Q: What does r2SCAN give for the Sc-Mg-Ni-Cu compound Sc5Mg2Ni2Cu in P4/mbm, #127?
A: The Bader volume averaged over Sc sites is 13.7 Å3, the Bader volume averaged over Mg sites is 14.8 Å3, the Bader volume averaged over Ni sites is 32.2 Å3 and the Bader volume averaged over Cu sites is 30.2 Å3.

Q: What does r2SCAN+U give for CrZrO4 in P1?
A: The Bader volume averaged over Cr sites is 6.7 Å3, the Bader volume averaged over Zr sites is 10.3 Å3 and the Bader volume averaged over O sites is 12.4 Å3.

Q: What does r2SCAN+rVV10 give for ZrAtBr2 in Ama2, #40?
A: The Bader volume averaged over Zr sites is 14.7 Å3, the Bader volume averaged over At sites is 49.8 Å3 and the Bader volume averaged over Br sites is 36.5 Å3.

Task: estimate the r2SCAN+rVV10 result for K3Y3PuSe8 (potassium yttrium plutonium selenide) in R-3m, #166.
Answer: Bader volume averaged over K sites 21.8 Å3, Bader volume averaged over Y sites 15.2 Å3, Bader volume averaged over Pu sites 20.1 Å3 and Bader volume averaged over Se sites 39.5 Å3

Task: estimate the r2SCAN+U result for Ba4Y2Cu6NiO15 in Cm.
Answer: Bader volume averaged over Ba sites 22.1 Å3, Bader volume averaged over Y sites 11.9 Å3, Bader volume averaged over Cu sites 11.1 Å3, Bader volume averaged over Ni sites 9.0 Å3 and Bader volume averaged over O sites 12.5 Å3

Task: estimate the r2SCAN+rVV10 result for Ta2S in P4/nmm.
Answer: Bader volume averaged over Ta sites 15.9 Å3 and Bader volume averaged over S sites 19.0 Å3

Task: estimate the r2SCAN+rVV10 result for CsGaI4 (cesium gallium iodide) in I-4, #82.
Answer: Bader volume averaged over Cs sites 41.9 Å3, Bader volume averaged over Ga sites 15.2 Å3 and Bader volume averaged over I sites 50.5 Å3

Task: estimate the r2SCAN result for NbRuSi in Pnma.
Answer: Bader volume averaged over Nb sites 13.7 Å3, Bader volume averaged over Ru sites 17.4 Å3 and Bader volume averaged over Si sites 13.1 Å3